{"compound": "the gas-phase reaction AlBr3(AsH3) → AlBr3 + AsH3", "method": "PBE0-D3(BJ)", "R(Al-As_LG) in the reactant, LG = leaving group [Å]": 2.572, "total bond order to the leaving ligand (Wiberg-Mayer analysis)": 0.52, "relaxed force constant of the dissociating bond [N/m]": 65, "Q_Bader(L), L = leaving ligand, reactant geometry [e]": 0.05, "vertical electronic dissociation energy (unrelaxed fragments) [kJ mol⁻¹]": 103}
{"compound": "gas-phase reaction AlH3(AsH3) → AlH3 + AsH3", "method": "PBE0-D3(BJ)", "R(Al-As_LG) in the reactant, LG = leaving group [Å]": 2.627, "total bond order to the leaving ligand (Wiberg-Mayer analysis)": 0.55, "relaxed force constant of the dissociating bond [N/m]": 50, "Q_Bader(L), L = leaving ligand, reactant geometry [e]": 0.03, "vertical electronic dissociation energy (unrelaxed fragments) [kJ mol⁻¹]": 72}